Calculated properties

PBE gives RuTiCa₂Ba₂O₈ [Amm2, #38] (remark: doubtful: the cell and its end members may not have kept one structure) an excess enthalpy over a mechanical mixture of I4mm BaCaRuO₄ and I4mm BaCaTiO₄ of -5.243 meV/atom.